Computed values

With rev-vdW-DF2, we obtain for ruthenium acetylacetonate Ru(acac)3 on ruthenium (0001) precovered with oxygen at 5.0 atoms/nm² (1.59 nm² cell, acac: acetylacetonate) a longest C-O bond length in the adsorbate of 1.42 Å.